Calculated properties

## RhRu5 [Cmmm, orthorhombic]
hybrid DFT (HSE06) results
enthalpy of formation: 0.11 eV atom⁻¹

## MnNi2As [P4/mmm, tetragonal], under biaxial strain of -2.4% in the (001) plane, other dimensions fixed
DFT (PBEsol) results
mean nearest-neighbour (NN) spacing: 2.464 angstrom
distance from nickel to the closest atom in its first coordination shell: 2.464 angstrom
largest Ni–ligand distance in the first coordination shell: 2.519 angstrom

## Hg2Mg5S4Se3 [R3m, rhombohedral], under biaxial strain of +4.5% in the (11-20) plane
PET-MAD-S 1.6+D3(BJ) (machine-learned potential) results
V/N: 26.0 A^3/atom

## TiNiAl4 [F222, orthorhombic]
MACE-MPA-0 (machine-learned potential) results
lowest optical-branch frequency at the BZ center (negative for an imaginary mode): -59.25 cm^-1

## CaCrRh2 [P4/mmm, tetragonal]
PBEsol+SOC results
DOS within ~0.2 eV of E_F: 0.817 states/eV per atom
max. atomic spin moment m_s: 1.918 μB
maximum absolute site-resolved orbital moment m_orb: 0.026 μB

## C2H4Sb4 [Cc, monoclinic]
r2SCAN+D3(BJ) results
calculated E_g^dir: 1.473 eV

## CaIn2SiO6 [Cc, monoclinic]
HSE12 results
calculated E_g^dir: 4.255 eV

## Cd3ZnSe3Te [Pm, monoclinic]
HISS results
calculated E_g^dir: 1.953 eV

## Ag2InAlS2TeSe [P1, triclinic]
DFT (r2SCAN) results
hole effective mass m_h* harmonically averaged over directions: 0.409 mₑ

## Ac2NOCl [P3m1]
SG4 results
hole effective mass m_h* harmonically averaged over directions: 4.229 mₑ
isotropic shear modulus μ (Hill approximation): 28.41 GPa
Hill Young's modulus E_H: 74.21 GPa
C11: 125.1 GPa
C12: 73.44 GPa

## RuCo2NiGe4 [Pm, monoclinic]
DFT (PBEsol) results
mean distance between the ruthenium site and the 10 closest atoms: 2.625 angstrom

## HfZrCo2Pt2Zn2 [P-4m2, tetragonal], constrained to the HfZrCo2Ni2Zn2 lattice
HISS results
calculated electronic band gap: 0.00 eV

## Cu2InBi2 [P21/m, monoclinic]
DFT (PBEsol) results
V/N: 22.3 A^3/atom

## LaYBi2 [P4/mmm, tetragonal]
DFT (r2SCAN) results
DOS within ~0.2 eV of E_F: 0.093 states/eV per atom
isotropic shear modulus μ (Hill approximation): 32.30 GPa
Hill Young's modulus E_H: 80.76 GPa
C11: 95.00 GPa
C12: 50.34 GPa
C13: 16.13 GPa

## Ti2FeCo9 [P4/mmm, tetragonal]
optPBE-vdW results
DOS within ~0.4 eV of E_F: 1.336 states/eV per atom
spin polarisation in the vicinity of the Fermi level: -7.06 %
max. atomic spin moment m_s: 2.340 μB

## V3Se2Te4 [P3m1], on the lattice of Mo3Se2Te4
r2SCAN+D3(BJ) results
magnetic moment per atom: 0.34 μB/atom